Simulation summary

Calculations on F on Se's site in MgHgCd2Se4 (I-42m) with hybrid DFT (HSE06) yield a (1+/0) CTL above the VBM of 1.59 eV and a donor ionization energy (1+/0) of 0.01 eV.
Calculations on the (001) surface of FeB-type MnB (Pnma) (ending in MnB over MnB) with DFT (r2SCAN) yield a mean of the two principal surface stresses (tension positive) of 1.5 N/m.
With r2SCAN+rVV10, we obtain for KAl2(PO4)2(OH)·4H2O (Pba2) a V/N of 9.1 Å^3/atom.
With DFT (r2SCAN), we obtain for CuGa2S4(100) (P-42m) (terminated by a half-occupied layer of Ga over 2 S) a specific surface energy of 0.45 J m-2.
Calculations on Au2BaF12 (P-4m2) with hybrid DFT (HSE06) yield a calculated monolayer band gap of 4.40 eV.
Calculations on AsBBa3O3 (P63/mmc) with DFT (r2SCAN) yield a calculated E_g of 1.82 eV.
Calculations on F replacing Te (F_Te) in CuSTeY (P21/c) (in the growth limit that most favours this defect) with r2SCAN with HSE06 band edges yield a formation energy (E_F = E_g/2) of 2.31 eV.
With DFT (r2SCAN), we obtain for the (010) surface of La2Zn2O5 (Pnma) (ending in half a plane of O over Zn, from the bulk band edges) an E_vac − E_VBM of 4.45 eV.
With r2SCAN+U, we obtain for a neutral O monovacancy (V_O) in MoO6Sn2 (P42/mnm) (8j site at (0.31, 0.31, 0.33), O-rich conditions) an E_f of 4.76 eV.
Calculations on Se4Ta(110) (P4/mcc) (terminated by Se over Se and Ta) with DFT (r2SCAN) yield a surface relaxation Δz of the outer Se atoms (relative to the slab center, outward positive) of -0.08 Å.
Calculations on a pair made of Be replacing Si and B replacing Si (Be_Si–B_Si) in 4H-silicon carbide (P63mc) with hybrid DFT (HSE06) yield an acceptor ionization energy (0/1-) of 0.22 eV, a (0/1-) CTL below the CBM of 2.92 eV, a (1-/2-) CTL above the VBM of 1.20 eV, a (1-/2-) CTL below the CBM of 1.94 eV, a (2-/3-) CTL above the VBM of 2.02 eV and a (2-/3-) CTL below the CBM of 1.12 eV.
With r2SCAN with HSE06 band edges, we obtain for antisite Hg on the Cu sublattice (Hg_Cu) in Cu2HgS4Sn (I-42m) (in the growth limit that most favours this defect) a ΔE_f(q = +1) with the Fermi energy at the VBM of -0.18 eV and a ΔE_f(q = 0) with the Fermi energy at the VBM of 0.50 eV.